Simulation summary

With DFT-LDA, we obtain for a (1 0 0)-oriented surface of BaSrBiF2 (No. 107) (8.2 Å slab) (remark: doubtful) an E_vac − EF of 2.9 eV. Calculations on a (10-10)-oriented surface of C14 Laves phase KNa2 (19.0 Å slab) with SOGGA yield an E_vac − EF of 2.4 eV. Calculations on a (010)-cut slab of TiNi5 (ca. 10 Å thick) with DFT (PBEsol) yield an E_vac − EF of 4.7 eV. With DFT (PBEsol), we obtain for a (001)-cut slab of Au3Cu2 (approximately 13 Å in thickness, {111}-oriented in the parent tetragonal frame, zinc in place of the outermost gold) an E_vac − EF of 4.7 eV. Calculations on a (0 0 1)-oriented surface of NaHg (No. 63) (5.1 Å slab) with DFT-LDA (remark: doubtful) yield an E_vac − EF of 3.0 eV. With DFT-LDA, we obtain for the (010) surface of ZrTiMo2C4 (C2/m) (6.2 Å film) an E_vac − EF of 4.1 eV. With r2SCAN meta-GGA, we obtain for a (101)-cut slab of Ca4PtAu (approx. thickness: 12 Å, orientation: {111} (parent cubic basis), substitution: Sr for outermost Ca) an E_vac − EF of 2.5 eV. Calculations on a (0001)-cut slab of cobalt (Co) (thickness ≈ 10 Å, Ir substituted for the outermost Co) with MS1 yield an E_vac − EF of 5.3 eV.